At the r2SCAN on HSE06 geometries level, a Sb_{La} center in hexagonal La₂O₃ in P3̄m1 (spin-1/2 defect with charge +1 in a roughly C_3v configuration) (remark: this charge is never the stable one) shows a sum of La atomic spin populations of 0.03 electrons, a sum of O atomic spin populations of 0.61 electrons and a sum of Sb atomic spin populations of 0.36 electrons.